{"formula": "In2GaNAs2", "sg": "Imm2", "xc": "TPSS", "density of states within about 0.2 eV of the Fermi level [states/eV per atom]": 0.106}
{"formula": "CaPbRu2O6", "sg": "I-42m, No. 121", "xc": "PBEsol", "density of states within about 0.2 eV of the Fermi level [states/eV per atom]": 0.677, "spin polarisation near the Fermi level [%]": -30.32, "largest spin moment on one atom [μB]": 0.694}